DFT results

Task: estimate the rev-vdW-DF2 result for the band of the N-H stretch of hydrogen-bonded NH2 bonded to Hf and Si (the lower in wavenumber of 2 such; one mode per cell) at the reacting site before the step N-H* + N-Hf(NH2)3* → (N)2Hf(NH2)2* + NH3 (earlier: HfCl4 binds at N-H and loses Cl as HCl, then NH3 replaces the grafted group's Cl with NH2, releasing HCl (three times)) on β-Si3N4(0001) with 6.0 NH2/nm² and 6.0 NH/nm² (1.5 nm² supercell) (remark: not checked against measurements).
Answer: IIR per cell (E ⊥ surface) 20 km/mol

Task: estimate the HSE06 on r2SCAN geometries result for the recoil ejection of GeHCl2 from the surface of clean Ge(100)-p(2×2) buckled-dimer surface after addition of 6.3 HCl per nm² (COM kick to GeHCl2 along the outward normal, 1 Ge-Ge bond to slab, group's Ge at depth 1.80 Å from topmost atom, A_cell = 1.28 nm², T = 0 K) (remark: the same calculation in r2SCAN missed its lab check on differences between elements' cohesive energies).
Answer: unrelaxed removal energy of neutral GeHCl2 (all atoms fixed) 2.21 eV

Task: estimate the optB88-vdW//rev-vdW-DF2 result for the reaction Ni(CH2CHCH2)(Cp)* → Ni(cyclo[CCHCHCHCH])(CH2CHCH2)* + H* on Ni-terminated δ-Ni2Si(100) (axes b < a < c) precovered with 13.4 Si per nm² (1.05 nm² surface supercell) (remark: the same calculation in rev-vdW-DF2 missed its lab check on clean surfaces' barriers; the surface itself rearranges; DFT didn't follow the whole path; it binds differently on the clean surface).
Answer: transition-state energy relative to that on the clean surface, both referenced to the gas phase 0.54 eV

Q: What does PBEsol on HSE06 geometries give for the In_{Si}–Ni_{i} complex in silicon (charge 0, spin 1/2, about Cs symmetry, nucleus: Si with 3 Si at 2.33 to 2.35 Å, 1 Ni at 2.35 Å and 1 In at 2.68 Å, 2.35 Å from the atom with the most spin, mean of 2 alike)?
A: The N↑ − N↓ in the atom's Voronoi cell is 0.085 electrons.